Computed values

According to DFT (LDA), SnMg2Te3 (Immm) has a formation energy from the elements of -0.63 eV per atom.
According to DFT (r2SCAN), NaPbSeCl (R3m) has a formation energy from the elements of -1.30 eV per atom.
According to hybrid DFT (HSE06), CuGePAs (R3m) (remark: doubtful: it includes the strain energy of another functional's geometry) has a formation energy from the elements of 0.01 eV per atom.
At the hybrid DFT (HSE06) level, Hf3TiCN3 (Immm) (remark: doubtful: it includes the strain energy of another functional's geometry) shows a formation energy from the elements of -1.62 eV per atom.
According to DFT (PBEsol), Ba2ZrTiN4 (I-4) has a formation energy from the elements of -1.32 eV per atom.
At the DFT (PBEsol) level, MoInO4 (Cmmm) shows a formation energy from the elements of -1.77 eV per atom.
According to hybrid DFT (HSE06), Ga2In2NSb3 (Pmm2) has a formation energy from the elements of 0.04 eV per atom.
According to SevenNet-0 (machine-learned potential), CuAgCa2As2 (P-6m2) has a formation energy from the elements of -0.77 eV per atom.
According to AM05, NbTa5C3 (Cm) (remark: doubtful: it includes the strain energy of another functional's geometry) has a formation energy from the elements of -0.63 eV per atom.
At the DFT (PBEsol) level, KICl2 (C2/c) shows a formation energy from the elements of -1.20 eV per atom.
At the rSCAN level, VTiGe (Pmm2) (remark: doubtful: it includes the strain energy of another functional's geometry) shows a formation energy from the elements of -0.50 eV per atom.
At the PBEsol+D3(BJ) level, HgCsBrCl2 (P2_1/m) (remark: doubtful: it includes the strain energy of another functional's geometry) shows a formation energy from the elements of -1.29 eV per atom.